Computed values

| formula | symmetry | case | method | calculated smallest direct gap [eV] |
|---|---|---|---|---|
| monoclinic ordered Ga0.5Al0.5BP2 (010) | Cm, no. 8 | 8.7 Å film | DFT-HSE06 | 1.600 |